Calculated properties

Crystal  System  Method  Remark  Result
gas-phase reaction LaCp3(NMe3) → LaCp3 + NMe3  -  r²SCAN-D4//PBE0-D3(BJ)  not checked against measurements  reaction enthalpy for bond cleavage at 298 K 71.2 kJ mol⁻¹
gas-phase reaction NbF5(C2H4) → NbF5 + C2H4  -  CCSD(T)//PBE0-D3(BJ)  not checked against measurements  reaction enthalpy for bond cleavage at 298 K 36.7 kJ mol⁻¹
gas-phase reaction Sn(SiCl3)Cl3 → SnCl3 + SiCl3  -  ωB97M(2)//PBE0-D3(BJ)  -  reaction enthalpy for bond cleavage at 298 K 260.3 kJ mol⁻¹
gas-phase reaction In(dmae) → In + dmae  dmae: 2-dimethylaminoethoxo  CCSD(T)//PBE0-D3(BJ)  not checked against measurements; spin-orbit coupling is treated only roughly  reaction enthalpy for bond cleavage at 298 K 382.4 kJ mol⁻¹
gas-phase reaction GaH2Ph → GaH2 + Ph  -  r²SCAN-D4//PBE0-D3(BJ)  not checked against measurements  reaction enthalpy for bond cleavage at 298 K 337.7 kJ mol⁻¹
the gas-phase reaction GaMe2(Me-amd) → GaMe(Me-amd) + Me  Me-amd: N,N'-dimethylacetamidinato  ωB97M-V//PBE0-D3(BJ)  not checked against measurements  reaction enthalpy for bond cleavage at 298 K 326.6 kJ mol⁻¹; Gibbs free energy of reaction at 298 K and 1 bar 278 kJ mol⁻¹; Gibbs free energy of reaction at 500 K and 1 bar 244 kJ mol⁻¹; Gibbs free energy of reaction at 700 K and 1 bar 210 kJ mol⁻¹
gas-phase reaction Zr(MeCp)2Me(OMe) → Zr(MeCp)Me(OMe) + MeCp  -  ωB97M-V//PBE0-D3(BJ)  not checked against measurements  reaction enthalpy for bond cleavage at 298 K 387.4 kJ mol⁻¹; Gibbs free energy of reaction at 298 K and 1 bar 316 kJ mol⁻¹; Gibbs free energy of reaction at 500 K and 1 bar 268 kJ mol⁻¹; Gibbs free energy of reaction at 700 K and 1 bar 221 kJ mol⁻¹
the gas-phase reaction BHBr2 → BBr2 + H  -  r²SCAN-D4//PBE0-D3(BJ)  not checked against measurements  reaction enthalpy for bond cleavage at 298 K 409.2 kJ mol⁻¹